PBEsol predicts that AgCuSn2 (space group P-3m1) has a K0 of 83 GPa.